r2SCAN on HSE06 geometries predicts that the Cd_Ge defect in tetragonal germanium oxide (charge -1, spin 1/2, about D2h symmetry, nucleus: Cd with 6 O at 2.07 to 2.11 Å, part of the defect and with the most spin) (remark: the isotropic part lacks core polarization) has an A_iso(¹¹¹Cd) of 310 MHz and an axial hyperfine parameter b of ¹¹¹Cd (defined by A∥ = a + 2b) of 87.3 MHz.